Computed values

| formula | case | theory | remark | ΔE<sub>TS</sub> vs. isolated reactants [eV] |
|---|---|---|---|---|
| α-cristobalite SiO<sub>2</sub>(101) surface with 4.9 NH<sub>2</sub> groups per nm² | etch step (*O)3Si(NH2) + HCl(g) → (*O)3SiCl + NH3(g) (HCl replacing NH2), lateral cell size: 1.63 nm² | r2SCAN+rVV10 | this method missed its lab check on barriers; a higher saddle may lie on the way; a lower path may exist; the saddle covers only a later part of the step; the surface is metastable, as it has a lower form | 0.44 |